crystal & space group & case & functional & theoretical band gap [eV] \\
\hline
β-BaZrF6 & - & - & HSE06 & 8.8 \\
Ca2Fe3O8 & #5 & - & r2SCAN & 0.3 \\
VICl2 & P-1 & - & r2SCAN+U & 1.3 \\
Zn2Sn2SbP3 & #160 & - & HSE06 & 0.0 \\
GdRh3H4 & #223 & - & r2SCAN & 0.0 \\
Ba3Si2As4 & #15 & - & HSE06 & 1.3 \\
Bi2Si2O7 & #113 & NM calculation & r2SCAN & 3.2 \\
In2SeS & R3m & - & r2SCAN & 1.1 \\